DFT results

r²SCAN predicts that the (100) surface of BaGaAl in P4/nmm (8.9 Å film) has a surface energy of 0.8 J m-2. HSE06 gives a (001)-oriented TiSi2-type RuAl₂ surface (4.4 Å film) (remark: doubtful: it includes the strain energy of another functional's geometry) a surface energy of 2.1 J m-2. r²SCAN gives the (11-20) surface of TiS in P63/mmc (4.8 Å film) a surface energy of 1.2 J m-2. PET-OMat-S (machine-learned potential) predicts that the (010) surface of InAl3P4 in Cm (9.8 Å film) has a surface energy of 0.7 J m-2. MS-PBEl predicts that a (110)-oriented MnFeAs surface in F4̄3m (7.7 Å film) (remark: doubtful: it includes the strain energy of another functional's geometry) has a surface energy of 1.6 J m-2. PET-MAD-S 1.6 (machine-learned potential) predicts that a (100)-oriented Sc₂Ru₃Al surface in Cmmm (6.5 Å film) has a surface energy of 2.3 J m-2. GGA-PBEsol predicts that a (112̄0)-oriented Sc₅C surface in R3̄m (4.9 Å film) has a surface energy of 1.6 J m-2. SevenNet-0 (machine-learned potential) predicts that a (010)-oriented FePt₃Ni₄ surface in Immm (9.4 Å film) has a surface energy of 1.7 J m-2. r²SCAN gives a (100)-oriented Rb₂HgGeSe₄ surface in I4̄ (3.9 Å film) a surface energy of 0.2 J m-2. MACE-MPA-0 (machine-learned potential) gives a (112̄0)-oriented Cd₄ZnO₅ surface in R3m (7.0 Å film) a surface energy of 0.6 J m-2. r²SCAN predicts that a (100)-oriented ScNiAlN surface in P4/nmm (5.0 Å film) has a surface energy of 1.9 J m-2. GGA-PBEsol gives a (100)-oriented ScRuPtSn surface in I4̄m2 (8.6 Å film) a surface energy of 1.7 J m-2. MACE-MPA-0 (machine-learned potential) predicts that a (112̄0)-oriented BaMgPdAl surface in R3m (11.2 Å film) has a surface energy of 0.6 J m-2. LDA gives a (001)-oriented CsHg₂GaSe₄ surface in I222 (13.7 Å film) (remark: doubtful: it includes the strain energy of another functional's geometry) a surface energy of 0.2 J m-2. PBEsol+D3 predicts that the (100) surface of In4PAs3 in Pmn21 (6.4 Å film) (remark: doubtful: it includes the strain energy of another functional's geometry) has a surface energy of 0.8 J m-2. LDA predicts that the (100) surface of Cs2MgBr4 in I4/mmm (10.7 Å film) has a surface energy of 0.2 J m-2.